With r2SCAN meta-GGA, we obtain for oxygen vacancy with incorporated hydrogen near the interface between amorphous HfO2 and the amorphous In3GaZn2O8 beneath it (0.1 Å deep in a-HfO2, measured from interface 1) (remark: one site in one model; one charge is only metastable; the glass itself may hold the carrier; the passivant doesn't stay bonded at the defect; includes a wider rearrangement of the stack; the same calculation in HSE06 missed its lab check) a Fermi level above the amorphous In3GaZn2O8 VBM at which charge states +3 and +1 have equal formation energy of 1.97 eV and a Fermi level above the amorphous In3GaZn2O8 VBM at which charge states +2 and +1 have equal formation energy of -0.35 eV. With r2SCAN meta-GGA, we obtain for indium vacancy with incorporated hydrogen near the interface between amorphous Al2O3 and the amorphous In3GaZn2O8 beneath it (2.3 Å deep in a-In3GaZn2O8, measured from interface 1) (remark: one site in one model; the glass itself may hold the carrier; the defect moves or rebonds away from this site; includes a wider rearrangement of the stack; the same calculation in HSE06 missed its lab check) a Fermi level above the amorphous In3GaZn2O8 VBM at which charge states 0 and -2 have equal formation energy of 0.88 eV.